Calculated properties

Sr3HfV2O9 (P-3m1), H_{i}^0, 30-atom supercell / DFT-r2SCAN (remark: doubtful) / D(E) averaged from about 0.4 eV below to about 0.4 eV above EF 0.190 states/eV per atom / near-EF spin polarization 97.57 % / total spin moment ms of the cell 3 μ_B
Rh2Cu5 (P-1), Pt substituting for Cu (next to 8 Cu and 4 Rh), 1 in 20 / DFT-r2SCAN / D(E) averaged from about 0.4 eV below to about 0.4 eV above EF 0.946 states/eV per atom
Pt2Ge (P31m) / rev-vdW-DF2 / D(E) averaged from about 0.4 eV below to about 0.4 eV above EF 0.249 states/eV per atom
Fe5B2Ge (I4/mcm) / DFT-r2SCAN / D(E) averaged from about 0.4 eV below to about 0.4 eV above EF 0.527 states/eV per atom / near-EF spin polarization -44.77 % / highest spin magnetic moment among all atomic sites 2.638 μ_B
NiAs-type AlAs (P63/mmc), S substituting for As, 16.7% S / N12 / D(E) averaged from about 0.4 eV below to about 0.4 eV above EF 0.163 states/eV per atom
VZn3Ga3 (R-3m) / DFT-HSE06 / D(E) averaged from about 0.4 eV below to about 0.4 eV above EF 0.237 states/eV per atom
Nb7Au (P4/mmm), neutral Au vacancy, 32-atom cell / r²SCAN+rVV10 / D(E) averaged from about 0.4 eV below to about 0.4 eV above EF 0.920 states/eV per atom
Zr5InPb3 (P63/mcm), Sn substituting for In, 1 in 4 / DFT-HSE06 / D(E) averaged from about 0.4 eV below to about 0.4 eV above EF 0.493 states/eV per atom
LiIrF6 (R-3), Na_{Li}, 1/4 substitution / r²SCAN+D3(BJ) (remark: doubtful: the run may have ended in a false, metastable or unconverged electronic or spin state) / D(E) averaged from about 0.4 eV below to about 0.4 eV above EF 0.344 states/eV per atom / near-EF spin polarization -98.00 %
Pd3In (Pm-3m) / rev-vdW-DF2 / D(E) averaged from about 0.4 eV below to about 0.4 eV above EF 0.755 states/eV per atom
3R-LiTiS2 (R-3m) / DFT-HSE06 / D(E) averaged from about 0.4 eV below to about 0.4 eV above EF 0.430 states/eV per atom
Hf5ZrC4N2 (P3m1) / r²SCAN+SOC / D(E) averaged from about 0.4 eV below to about 0.4 eV above EF 0.162 states/eV per atom